First-principles data

formula & symmetry & method & energy of formation [eV/atom] \\
\hline
Ca4Ag2Ge & #166 & DFT-r2SCAN & -0.37 \\
Fe4Ni7Rh & #2 & DFT-r2SCAN & -0.08 \\
Sr2Zn3In & #69 & DFT-r2SCAN & -0.33 \\
VRuIr2 & #123 & DFT-r2SCAN & -0.43 \\
La3ThN4 & #65 & DFT-r2SCAN & -1.63 \\
Y6Ru5Zn & #65 & DFT-r2SCAN & -0.34 \\
AuSn4Te2Se & #10 & r2SCAN+rVV10 & -0.24 \\
ScCoGe & #62 & DFT-r2SCAN & -0.69 \\